Simulation summary

| Formula | Symmetry | System | Theory | Computed energy gap [eV] | experiment |
|---|---|---|---|---|---|
| SrIn2(10-11) surface | P63/mmc | t_film = 7.6 Å | PBEsol | 0.00 | - |
| Bi4AsSe4Br | C2/m | - | PBE+D3(BJ) | 0.00 | - |
| ZnS | - | (10-10) film, about 10 Å thick, with Te for the outermost S | HSE06 | 1.77 | - |
| dibismuth triselenide(100) surface | Pnma | t_film = 17.5 Å | HSE06@PBE | 1.49 | bulk Bi2Se3 (tetradymite, R-3m): band gap 0.27 eV (298 K) |
| WMoS2Te2 | Cm | sheet, 2 layers | vdW-DF2 | 0.00 | - |
| titanium monosilicide | - | (010) film, around 10 Å in thickness | SCAN | 0.00 | - |
| PbSiC2 | P3m1 | - | PBE | 0.29 | - |
| moganite (SiO2) | C2/c | (001) surface, 10.3 Å film | HSE06@PBE | 3.97 | bulk SiO2 (phase not stated): band gap 9.0 eV (300 K) |
| KLaHf2O6(100) surface | Imm2 | t_film = 11.7 Å | PBE | 3.72 | - |
| LiSr2Ge3(010) surface | Pnnm | t_film = 11.7 Å | PBEsol | 0.00 | - |
| NbVO5 | Pmc21 | - | PBE0 | 3.46 | - |
| aluminum orthotantalate(110) surface | C2/m | t_film = 10.9 Å | PBE0@PBE | 6.39 | - |
| alpha-caesium chloride(110) surface | Pm-3m | t_film = 11.5 Å | revPBE | 4.42 | bulk CsCl (Pm-3m): band gap 8.3 eV |
| Cu3Al2(001) surface | C2/m | t_film = 12.9 Å | PBEsol | 0.00 | bulk Cu3Al2 (δ): band gap 0 eV (metallic, no gap) |
| C54 TiSi2 | Fddd | (110) surface, 8.2 Å film | PBE | 0.00 | bulk TiSi2 (face-centred orthorhombic, Fddd): band gap 0 eV (a metal, no gap) |
| W2SSe3 | Pmn21 | sheet, 1-layer-thick film | PBE+D3(BJ) | 1.67 | - |